Computed values

Cs2Cd2SPo2(010) surface (C2/m), 11.8-Å-thick slab | DFT-PBEsol | surface energy 0.3 J/m2
rock-salt erbium monosulfide(110) surface, 9.7-Å-thick slab | MACE-MPA-0 (machine-learned potential) (remark: not the ground state) | surface energy 0.9 J/m2